Calculated properties

compound, system, theory, remark, solution energy with NH₃ consumed and H₂O released [eV per N]
free-standing (101) slab of tetragonal (P42/nmc) Hf₀.₅Zr₀.₅O₂ with 6 cation layers, "indexed on a 3.6 × 3.6 × 5.2 Å cell, Hf and Zr in alternate planes, with 2 H2O taken up on each face, doped with 2 N for O and 1 O vacancy per 45 Å² cell, dopants in the middle layers", r2SCAN+rVV10, not checked against measurements, 2.751